First-principles data

Formula, Symmetry, Functional, Result
Ti8C4O3N, "R-3m, #166", r2SCAN meta-GGA, N 2p PDOS per atom integrated over occupied states 4.2; band center ε_2p − EF of occupied N states -5.01 eV
C4H2N4S4, "C2/c, #15", r2SCAN+rVV10, C 2p PDOS per atom integrated over occupied states 2.5; VBM-referenced center of mass of the occupied C 2p partial DOS -4.86 eV; H 1s PDOS per atom integrated over occupied states 0.7; VBM-referenced center of mass of the occupied H 1s partial DOS -6.67 eV; N 2p PDOS per atom integrated over occupied states 3.3; VBM-referenced center of mass of the occupied N 2p partial DOS -3.43 eV
ZnLa2BaS5, "I4/mcm, #140", r2SCAN meta-GGA, Ba 5p PDOS per atom integrated over occupied states 6.0; VBM-referenced center of mass of the occupied Ba 5p partial DOS -12.39 eV; La 5d PDOS per atom integrated over occupied states 1.8; La 4f PDOS per atom integrated over occupied states 0.2; VBM-referenced center of mass of the occupied La 4f partial DOS -1.46 eV; Zn 3d PDOS per atom integrated over occupied states 10
GaIn2Ti9, "P4/mmm, #123", r2SCAN meta-GGA, Ti 3d PDOS per atom integrated over occupied states 2.9; band center ε_3d − EF of occupied Ti states -1.51 eV; In 5s PDOS per atom integrated over occupied states 1.2; band center ε_5s − EF of occupied In states -6.39 eV; In 5p PDOS per atom integrated over occupied states 2.9; band center ε_5p − EF of occupied In states -2.43 eV
GaPtCuO4, "Imma, #74", r2SCAN+U, Cu 3d PDOS per atom integrated over occupied states 9.8; VBM-referenced center of mass of the occupied Cu 3d partial DOS -0.87 eV; Pt 5d PDOS per atom integrated over occupied states 7.7; VBM-referenced center of mass of the occupied Pt 5d partial DOS -4.37 eV; Ga 4s PDOS per atom integrated over occupied states 0.5; VBM-referenced center of mass of the occupied Ga 4s partial DOS -6.91 eV
IrRhCo, "Imm2, #44", r2SCAN meta-GGA, Co 3d PDOS per atom integrated over occupied states 7.6; band center ε_3d − EF of occupied Co states -2.61 eV; Rh 4d PDOS per atom integrated over occupied states 8.2; band center ε_4d − EF of occupied Rh states -3.34 eV; Ir 5d PDOS per atom integrated over occupied states 7.9; band center ε_5d − EF of occupied Ir states -3.67 eV
Ni7SbP2, I4/mmm, r2SCAN meta-GGA, Ni 3d PDOS per atom integrated over occupied states 8.9; band center ε_3d − EF of occupied Ni states -2.33 eV; Sb 5s PDOS per atom integrated over occupied states 1.6; band center ε_5s − EF of occupied Sb states -11.21 eV; Sb 5p PDOS per atom integrated over occupied states 3.7; band center ε_5p − EF of occupied Sb states -5.37 eV
TaCu2Se4, "P-42m, #111", r2SCAN+rVV10, Cu 3d PDOS per atom integrated over occupied states 9.6; band center ε_3d − EF of occupied Cu states -2.42 eV; Ta 5d PDOS per atom integrated over occupied states 3.9; Se 4p PDOS per atom integrated over occupied states 4.5; band center ε_4p − EF of occupied Se states -2.76 eV
InRh4Ca, "F-43m, #216", r2SCAN meta-GGA, Rh 4d PDOS per atom integrated over occupied states 8.4; band center ε_4d − EF of occupied Rh states -2.42 eV; In 5s PDOS per atom integrated over occupied states 1.2; band center ε_5s − EF of occupied In states -6.42 eV; In 5p PDOS per atom integrated over occupied states 2.1; band center ε_5p − EF of occupied In states -3.22 eV
NpCaSr2N4, "Fmm2, #42", r2SCAN meta-GGA, Np 6d PDOS per atom integrated over occupied states 2.2; VBM-referenced center of mass of the occupied Np 6d partial DOS -2.34 eV; Np 5f PDOS per atom integrated over occupied states 3.9; VBM-referenced center of mass of the occupied Np 5f partial DOS -0.90 eV; N 2p PDOS per atom integrated over occupied states 4.2; VBM-referenced center of mass of the occupied N 2p partial DOS -1.51 eV
ZnCo2YGe2, "P-3m1, #164", r2SCAN meta-GGA, Ge 4s PDOS per atom integrated over occupied states 1.4; band center ε_4s − EF of occupied Ge states -9.37 eV; Ge 4p PDOS per atom integrated over occupied states 3.3; band center ε_4p − EF of occupied Ge states -3.58 eV
MoHf4C3N2, "R-3m, #166", r2SCAN meta-GGA, Hf 5d PDOS per atom integrated over occupied states 2.5; band center ε_5d − EF of occupied Hf states -4.60 eV; Mo 4d PDOS per atom integrated over occupied states 4.6; band center ε_4d − EF of occupied Mo states -4.04 eV; C 2p PDOS per atom integrated over occupied states 3.3; band center ε_2p − EF of occupied C states -4.35 eV
C5H6ClN3O3, "P2_1/c, #14", r2SCAN+rVV10, C 2p PDOS per atom integrated over occupied states 2.6; VBM-referenced center of mass of the occupied C 2p partial DOS -5.55 eV; H 1s PDOS per atom integrated over occupied states 0.6; VBM-referenced center of mass of the occupied H 1s partial DOS -7.09 eV; O 2p PDOS per atom integrated over occupied states 4.5; VBM-referenced center of mass of the occupied O 2p partial DOS -3.27 eV
CdRb2GeCl6, "Fm-3m, #225", r2SCAN+rVV10, Ge 4p PDOS per atom integrated over occupied states 1.5; Cl 3p PDOS per atom integrated over occupied states 5.6; VBM-referenced center of mass of the occupied Cl 3p partial DOS -2.78 eV
Ta2TiB4, "Immm, #71", r2SCAN meta-GGA, Ti 3d PDOS per atom integrated over occupied states 2.9; band center ε_3d − EF of occupied Ti states -3.24 eV; Ta 5d PDOS per atom integrated over occupied states 3.9; band center ε_5d − EF of occupied Ta states -3.58 eV; B 2p PDOS per atom integrated over occupied states 2.6; band center ε_2p − EF of occupied B states -5.19 eV
Ni12VTi3, "P4/mmm, #123", r2SCAN meta-GGA, Ti 3d PDOS per atom integrated over occupied states 3.0; band center ε_3d − EF of occupied Ti states -3.28 eV; V 3d PDOS per atom integrated over occupied states 3.9; band center ε_3d − EF of occupied V states -2.69 eV; Ni 3d PDOS per atom integrated over occupied states 8.8; band center ε_3d − EF of occupied Ni states -2.60 eV